Calculated properties

Within r²SCAN, lateral Cl diffusion within the coincidence-lattice interface of Rh(111) on Ti-terminated TiN(111) (16:13 lattice match, 13.9° rotation, strains of -0.4% and -0.4% in TiN) (remark: this method missed its lab check; an idealized interface) is found to have a relative energy of substitutional Cl, referenced to the most stable Cl state there of 0.23 eV, a relative energy of the substitutional Cl–vacancy pair on Rh sites, referenced to the most stable Cl state there of 0.00 eV and a relative energy of the Cl interstitial or interstitialcy, referenced to the most stable Cl state there of 1.89 eV.
Cl diffusion along the [1-100] symmetric tilt boundary with a (11-22) boundary plane in hcp Ru was studied in PBEsol (remark: the same calculation in r2SCAN missed its lab check), where its relative energy of substitutional Cl, referenced to the most stable Cl state there equals 0.00 eV, its relative energy of the substitutional Cl–vacancy pair on Ru sites, referenced to the most stable Cl state there equals 1.32 eV and its relative energy of the Cl interstitial or interstitialcy, referenced to the most stable Cl state there equals 1.41 eV.
Within PBEsol, Cl diffusion along the coincidence interface of Mo(110) with bcc Ta(110) (9:8 lattice match, 19.5° rotation, strains of 1.1% and 1.1% in Ta) (remark: the same calculation in r2SCAN missed its lab check; an idealized interface; an atom of the conductor has entered the other material) is found to have a relative energy of substitutional Cl, referenced to the most stable Cl state there of 0.00 eV.
Within PBEsol, Cl diffusion along the Σ3 (110) twist grain boundary in bcc Mo (remark: the same calculation in r2SCAN missed its lab check) is found to have a relative energy of substitutional Cl, referenced to the most stable Cl state there of 0.00 eV, a relative energy of the substitutional Cl–vacancy pair on Mo sites, referenced to the most stable Cl state there of 1.62 eV and a relative energy of the Cl interstitial or interstitialcy, referenced to the most stable Cl state there of 1.39 eV.
chlorine grain boundary diffusion in fcc copper at the Σ9 (221)[1-10] symmetric tilt GB was studied in RPBE (remark: the same calculation in r2SCAN missed its lab check), where its relative energy of substitutional Cl, referenced to the most stable Cl state there equals 0.05 eV, its relative energy of the substitutional Cl–vacancy pair on Cu sites, referenced to the most stable Cl state there equals 0.00 eV and its relative energy of the Cl interstitial or interstitialcy, referenced to the most stable Cl state there equals 0.64 eV.